{"compound": "Ga2Co2Ge", "space_group": "P-3m1, trigonal", "method": "DFT-r2SCAN", "lowest optical phonon frequency at Γ [1/cm]": 144, "maximum zone-center phonon frequency without the nonanalytic correction [1/cm]": 283}
{"compound": "Mg3V2O8 (magnesium orthovanadate)", "space_group": "Cmce, orthorhombic", "method": "r2SCAN+rVV10", "lowest optical phonon frequency at Γ [1/cm]": 144, "top of the phonon spectrum at Γ with the LO–TO correction applied [1/cm]": 962}
{"compound": "MoCu3Se4", "space_group": "P-43m, cubic", "method": "r2SCAN+rVV10", "lowest optical phonon frequency at Γ [1/cm]": 64, "maximum zone-center phonon frequency without the nonanalytic correction [1/cm]": 295}